Within evGW0@r2SCAN, AlGaN2 in R-3m is found to have a theoretical direct band gap of 4.564 eV.
Within PBEsol+D3, MgHg2Zn3Te6 in Pmm2 is found to have a hole eff. mass (directional harmonic avg.) of 0.171 m_e.
Li3SbO4 in I4/mmm was studied in TM, where its me* equals 0.58 m_e.
Within rev-vdW-DF2, CS2 in R-3c is found to have an atomic volume of 25.6 A^3/atom.